[r2SCAN] Ca3Au2Al4 (No. 12): width of hyperbolic range = 0.00 eV, mean interband ε2 from 800 to 2500 nm = 33
[r2SCAN] NbNi5Zn4 (No. 123): width of hyperbolic range = 0.00 eV, mean interband ε2 from 800 to 2500 nm = 40